Within r²SCAN, Ru₂CoAl₃ (space group P4/mmm) is found to have a C33 of 356.6 GPa, a C44 of 134.5 GPa, a Poisson's ratio (Hill) of 0.257, a longitudinal wave velocity of the polycrystalline aggregate of 7.076 km/s, a vt (polycrystal) of 4.047 km/s and a Debye temperature from elastic constants of 574.3 K. Within r²SCAN+D3(BJ), GeI₃ (space group R3̄) is found to have a volume of 42.8 Å³/atom. Within GGA-PBEsol, LaV₂O₆ (space group C2/m) (under biaxial strain of -1.5% in the (010) plane) is found to have a lattice parameter a of 10.57 angstrom, a b-axis lattice constant of 3.825 angstrom, a lattice parameter c of 6.783 angstrom, a ρ of 4.220 g cm⁻³, an avg. NN distance rNN of 1.808 angstrom and a minimum distance from V to its nearest neighbors of 1.641 angstrom. Co₃CuAl₄ (space group P4/mmm) (+2.4% uniaxial strain parallel to [100]) was studied in MACE-MPA-0 (machine-learned potential), where its total energy per atom referenced to zero strain equals 3.275 meV/atom and its uniaxial stress σ (positive in tension) equals 3.517 GPa. Within GGA-PBEsol, Co₂NiSi₂ (space group P3m1) is found to have a ρ of 6.273 g cm⁻³, an avg. NN distance rNN of 2.281 angstrom, a lattice parameter a of 3.557 angstrom, a lattice parameter c of 11.24 angstrom and an average Co-site bond length (8 nearest neighbors) of 2.320 angstrom. CsK₂AsO₄ (space group I4̄2m) was studied in MACE-MPA-0 (machine-learned potential), where its Hill shear modulus equals 9.78 GPa, its VRH-averaged elastic modulus E equals 26.55 GPa, its C11 equals 60.45 GPa, its C12 equals 16.48 GPa, its C13 equals 26.92 GPa and its C33 equals 30.82 GPa. VPt7 (space group Fm-3m) was studied in r²SCAN (remark: doubtful), where its net magnetization equals 0.21 μ_B/atom. Within BLYP, YSc₆InN₈ (space group C2/m) (under biaxial strain of +2% in the (001) plane) is found to have a calculated electronic band gap of 0.50 eV. Hf₃ZrO₂Te₂ (space group P3m1) was studied in MS-B86bl, where its E_form equals -1.23 eV per atom. Within SOGGA, Zn₈Pb (space group I4/mmm) is found to have an electronic density of states near the Fermi level (within about 0.2 eV) of 0.282 states/eV per atom. Within RPA@r²SCAN, Ti₄GaC₂Se (space group P6̄m2) is found to have an E_form of -0.96 eV per atom. CaTiS3 (space group Pm-3m) was studied in GGA-PBEsol, where its E_form equals -1.42 eV per atom. Li₄OBr₂ (space group I4/mmm) was studied in HSE, where its volume equals 15.0 Å³/atom. Within evGW@r²SCAN, Rb₂ReCl₆ (space group Fm3̄m) is found to have a calculated electronic band gap of 4.72 eV. C8H10ClN3O (space group P-1) (at 0.5 GPa) was studied in HSE06+D3(BJ), where its calculated Eg^dir equals 3.758 eV. C5H3BrOS (space group P21/c) was studied in r²SCAN+D3(BJ), where its E_form equals -0.14 eV per atom.